{"formula": "SiH2OC(CH3)(CHC(CH3)(O)) adsorbed on Si-terminated MnP-type RhSi(011) (axes b < a < c)", "xc": "rev-vdW-DF2", "O–Si bond distance in the adsorbate [Å]": 1.66, "maximum Si–H bond distance in the adsorbate [Å]": 1.68}